Simulation summary

Crystal & System & Functional & Remark & Adsorbate Ru–O bond length [angstrom] \\
\hline
Ru(tmm)(CO)3 adsorbed on Ru(10-15) precovered with 2.4 tmm per nm² & 1.69 nm² cell, tmm: trimethylenemethane & rev-vdW-DF2 & a ligand is bound by another atom than usual & 2.33 \\